Crystal, Symmetry, System, Theory, Remark, Result
ZrTiN, Pmn21, -, PBEsol, without LO-TO splitting, highest Γ-point phonon frequency 588 1/cm
scandium nitride, #225, at the lattice parameters of TiN, PBEsol, -, mean nearest-neighbour (NN) spacing 2.103 angstrom; mean bond length between the Sc site and its 6 nearest neighbours 2.103 angstrom
AlBN2, P-4m2, -, PBE, -, G_VRH 177.6 GPa; VRH Young's modulus 433.2 GPa; highest zone-center phonon frequency of the computed cell 927.1 1/cm; ν (Hill average) 0.220; polycrystalline longitudinal elastic wave velocity vl 12.18 km/s; shear sound speed (polycrystalline) 7.296 km/s
TiNbCN, #156, -, AM05, -, formation energy -0.96 eV per atom
AuHf₂, #139, under biaxial strain of +0.8% in the (001) plane, PBE+rVV10L, -, electronic density of states near the Fermi level (within about 0.2 eV) 0.376 states/eV per atom; average vF 4.635 10⁵ m/s; elastic strain energy 1.155 meV atom⁻¹; ⟨σ∥⟩ (tension positive) 1.133 GPa
TiTaGe2, R-3m, -, PBEsol, without LO-TO splitting, highest Γ-point phonon frequency 286 1/cm
Al₄RhIr₃, #229, -, PBEsol, -, bulk modulus K 238 GPa
TaVN2, Imm2, -, PBEsol, -, a 2.847 angstrom; b-axis length 5.501 angstrom; lattice constant c 4.893 angstrom; volumetric mass density 11.26 g/cc; mean nearest-neighbour (NN) spacing 2.120 angstrom